At the PBEsol+DMFT level, a (110)-oriented film of Au1 Fe2 Pt1 (t ≈ 8 Å, outermost Au atoms replaced with Li) shows a largest long-lived d-shell local moment in the paramagnetic state of 2.815 μ_B and a largest instantaneous d-shell moment m_inst of 2.930 μ_B.
According to PBEsol+DMFT, C_O (site 3 of 3) in Ca1 O6 V2 in #12 (1 out of 18) has a largest long-lived d-shell local moment in the paramagnetic state of 0.320 μ_B and a largest instantaneous d-shell moment m_inst of 1.533 μ_B.
At the PBEsol+DMFT level, a neutral Al-on-Si antisite in Co2Al3Si in Fd-3m (24-atom cell) shows a largest long-lived d-shell local moment in the paramagnetic state of 0.063 μ_B and a largest instantaneous d-shell moment m_inst of 1.310 μ_B.
At the PBEsol+DMFT level, Mo substituting for Te in alpha-TeO2 in P41212 (25% Mo) shows a largest long-lived d-shell local moment in the paramagnetic state of 1.794 μ_B and a largest instantaneous d-shell moment m_inst of 2.137 μ_B.
According to PBEsol+DMFT, a sheet of Hf2NbSnS8 in P2/m (1 layer) has a largest long-lived d-shell local moment in the paramagnetic state of 0.250 μ_B, a largest instantaneous d-shell moment m_inst of 1.671 μ_B and an effective mass enhancement of 1.131.
At the PBEsol+DMFT level, Ba3CaCo2Na2N2 in Fmmm shows a largest long-lived d-shell local moment in the paramagnetic state of 0.576 μ_B, a largest instantaneous d-shell moment m_inst of 1.602 μ_B and an effective mass enhancement of 1.593.
At the PBEsol+DMFT level, a (110) slab of Co1 Ru3 V4 in #123 (film thickness 4.2 Å) shows a largest long-lived d-shell local moment in the paramagnetic state of 0.443 μ_B, a largest instantaneous d-shell moment m_inst of 1.970 μ_B and an effective mass enhancement of 1.415.
According to PBEsol+DMFT, neutral V_S (4-fold site) in Bi1 Br1 Mn1 S2 in #12 (30 atoms per supercell) (remark: not the ground state) has a largest long-lived d-shell local moment in the paramagnetic state of 4.841 μ_B and a largest instantaneous d-shell moment m_inst of 4.858 μ_B.
At the PBEsol+DMFT level, Fe1 Ir2 Rh1 in #139 shows a largest long-lived d-shell local moment in the paramagnetic state of 1.934 μ_B and a largest instantaneous d-shell moment m_inst of 2.469 μ_B.
According to PBEsol+DMFT, kieserite-type H₂MnSeO₅ (remark: not the ground state) has a largest long-lived d-shell local moment in the paramagnetic state of 4.846 μ_B and a largest instantaneous d-shell moment m_inst of 4.862 μ_B.
According to PBEsol+DMFT, gamma-Ti₃O₅ has a largest long-lived d-shell local moment in the paramagnetic state of 0.428 μ_B and a largest instantaneous d-shell moment m_inst of 1.334 μ_B.
At the PBEsol+DMFT level, Fe1 Ga5 Ir6 in #12 shows a largest long-lived d-shell local moment in the paramagnetic state of 2.825 μ_B and a largest instantaneous d-shell moment m_inst of 2.959 μ_B.
According to PBEsol+DMFT, Ge1 Si3 V1 W1 in #99 has a largest long-lived d-shell local moment in the paramagnetic state of 0.145 μ_B and a largest instantaneous d-shell moment m_inst of 1.817 μ_B.
At the PBEsol+DMFT level, Nb3Te2 in Fmmm shows a largest long-lived d-shell local moment in the paramagnetic state of 0.078 μ_B, a largest instantaneous d-shell moment m_inst of 1.747 μ_B and an effective mass enhancement of 1.098.
According to PBEsol+DMFT, Ge4 La4 N4 Pd3 Pt1 in #121 has a largest long-lived d-shell local moment in the paramagnetic state of 0.023 μ_B, a largest instantaneous d-shell moment m_inst of 0.755 μ_B and an effective mass enhancement of 1.009.
According to PBEsol+DMFT, a (101) slab of Z-phase TaCrN (film thickness 11.1 Å) has a largest long-lived d-shell local moment in the paramagnetic state of 0.764 μ_B, a largest instantaneous d-shell moment m_inst of 2.249 μ_B and an effective mass enhancement of 1.337.